Calculated properties

Formula, System, Theory, Remark, Result
low-density a-InGaZnO₄ model with ρ = 4.75 g·cm⁻³, "O atom (bonded to 1 In, 1 Ga and 1 Zn; to 2 In, 1 Ga and 1 Zn without the defect; 3.03 Å from the defect) at interstitial H (charge +1; as a hydroxyl; nearest metals Ga at 2.5 Å, Ga at 2.5 Å, Zn at 2.6 Å, In at 2.9 Å and In at 3.2 Å)", LAK on r2SCAN geometries, such values missed their lab check; a learned potential made the glass; the structure isn't a minimum in HSE06, ¹⁷O C_Q 3.40 MHz
amorphous In-Ga-Zn oxide (In:Ga:Zn = 1:1:4), "O atom (bonded to 3 In and 1 Zn; 3.88 Å from the defect) at interstitial H (charge +1; as a hydroxyl; nearest metals Ga at 2.4 Å, Zn at 2.6 Å, In at 2.6 Å, Ga at 3.1 Å and Ga at 3.5 Å)", DFT-r2SCAN, such values missed their lab check; a learned potential made the glass, ¹⁷O C_Q 2.65 MHz; ηQ 0.79
"In-Ga-Zn oxide (amorphous, 3:1:2 metal atomic ratio)", "O atom (bonded to 1 In, 1 Ga and 1 Zn; 3.80 Å from the defect) at interstitial H (charge -1; as a hydroxyl; nearest metals In at 2.6 Å, In at 2.6 Å, Ga at 2.7 Å, Zn at 2.8 Å and In at 3.1 Å)", LAK on r2SCAN geometries, "such values missed their lab check; a learned potential made the glass; it may ionize in a larger cell; metals trap two of the electrons, and in HSE06 such forms are almost never as stable as charge +1", ¹⁷O C_Q 3.93 MHz
amorphous In-Ga-O with In:Ga = 1:1, "O atom (bonded to 4 In; 2.83 Å from the defect) at an O vacancy holding one H (charge +1; as H on metal; the missing O was bonded to 1 In and 2 Ga; nearest metals Ga at 1.8 Å, In at 2.0 Å, Ga at 2.7 Å, Ga at 3.0 Å and In at 3.2 Å)", HSE06 on r2SCAN geometries, such values missed their lab check; a learned potential made the glass, ¹⁷O C_Q 1.83 MHz
amorphous In-Ga-O with In:Ga = 2:1, "O atom (bonded to 2 In and 2 Ga at 1.91 to 2.19 Å), pristine, quenched model 1", DFT-r2SCAN, such values missed their lab check; a learned potential made the glass, ¹⁷O C_Q 3.30 MHz; ηQ 0.73
amorphous Ga-Zn-O with Ga:Zn = 2:1, "O atom (bonded to 2 Ga and 1 Zn at 1.87 to 1.90 Å), pristine, quenched model 2", HSE06 on r2SCAN geometries, such values missed their lab check; a learned potential made the glass, ¹⁷O C_Q 5.06 MHz
"In-Ga-Zn oxide (amorphous, 3:1:1 metal atomic ratio)", "O atom (neighbours Zn at 1.91 Å (which has 4 O), In at 2.10 Å (6 O), In at 2.14 Å (5 O); 2.8 Å from the defect) at interstitial H (charge -1; as H on metal; nearest metals Zn at 1.7 Å, In at 1.9 Å, Zn at 2.3 Å, In at 2.7 Å and In at 3.3 Å)", HSE06 on r2SCAN geometries, such values missed their lab check; a learned potential made the glass; usually not the lowest form at this charge; includes a lasting rearrangement of the glass, ¹⁷O C_Q 5.32 MHz; ηQ 0.76
am-Ga₂O₃, "O atom (of a hydroxyl; neighbours Ga at 1.93 Å (which has 5 O), Ga at 1.96 Å (5 O); H at 0.981 Å; 0.98 Å from the defect) at interstitial H (charge -1; as a hydroxyl; nearest metals Ga at 2.4 Å, Ga at 2.5 Å, Ga at 2.5 Å, Ga at 2.6 Å and Ga at 2.7 Å)", LAK on r2SCAN geometries, "such values missed their lab check; a learned potential made the glass; metals trap two of the electrons, and in HSE06 such forms are almost never as stable as charge +1; includes a lasting rearrangement of the glass", ¹⁷O C_Q 4.50 MHz; ηQ 0.69
"In-Ga-Zn oxide (amorphous, 10:1:1 metal atomic ratio)", "O atom (bonded to 2 In and 1 Ga; 3.73 Å from the defect) at an O vacancy (charge 0; the missing O was bonded to 4 In; nearest metals In at 1.7 Å, In at 2.3 Å, In at 2.6 Å, In at 2.7 Å and Ga at 3.4 Å)", LAK on r2SCAN geometries, such values missed their lab check; a learned potential made the glass; it may ionize in a larger cell, ¹⁷O C_Q 4.06 MHz
amorphous In-Zn oxide (In:Zn = 1:2), "O atom (bonded to 2 In and 2 Zn at 2.11 to 2.19 Å), defect-free, quenched sample 2", DFT-r2SCAN, such values missed their lab check; a learned potential made the glass, ¹⁷O C_Q -3.56 MHz; ηQ 0.42
"In-Ga-Zn oxide (amorphous, 1:3:2 metal atomic ratio)", "O atom (bonded to 1 In and 2 Zn; to 1 In and 3 Zn without the defect; 3.30 Å from the defect) at an O vacancy (charge +2; the missing O was bonded to 2 In and 1 Ga; nearest metals Ga at 2.0 Å, Ga at 2.4 Å, In at 2.4 Å, In at 3.0 Å and Ga at 3.0 Å)", LAK on r2SCAN geometries, such values missed their lab check; a learned potential made the glass; includes a lasting rearrangement of the glass, ¹⁷O C_Q 2.80 MHz
amorphous In-Zn-O with In:Zn = 5:1, "O atom (bonded to 3 In and 1 Zn; 3.22 Å from the defect) at an O vacancy (charge +2; the missing O was bonded to 3 In and 1 Zn; nearest metals Zn at 2.5 Å, In at 2.6 Å, In at 2.7 Å, In at 2.7 Å and In at 3.0 Å)", DFT-r2SCAN, "such values missed their lab check; a learned potential made the glass; the sign means little, as η is near 1", ¹⁷O C_Q -3.06 MHz; ηQ 0.95
"In-Ga-Zn oxide (amorphous, 1:2:1 metal atomic ratio)", "O atom (bonded to 2 Ga and 1 Zn; to 3 Ga without the defect; 3.90 Å from the defect) at an O vacancy holding one H (charge -1; as H on metal; the missing O was bonded to 3 Ga; nearest metals Ga at 1.4 Å, Zn at 2.0 Å, Ga at 2.3 Å, Zn at 3.0 Å and Ga at 3.2 Å)", DFT-r2SCAN, "such values missed their lab check; a learned potential made the glass; metals trap two of the electrons, and in HSE06 such forms are almost never as stable as charge +1", ¹⁷O C_Q 4.42 MHz; ηQ 0.64
"In-Ga-Zn oxide (amorphous, 2:1:1 metal atomic ratio)", "O atom (bonded to 2 In, 1 Ga and 1 Zn; 3.50 Å from the defect) at interstitial H (charge -1; as a hydroxyl; nearest metals Ga at 2.5 Å, Ga at 2.6 Å, In at 2.7 Å, In at 2.7 Å and In at 2.8 Å)", HSE06 on r2SCAN geometries, "such values missed their lab check; a learned potential made the glass; metals trap two of the electrons, and in HSE06 such forms are almost never as stable as charge +1; includes a lasting rearrangement of the glass", ¹⁷O C_Q -2.95 MHz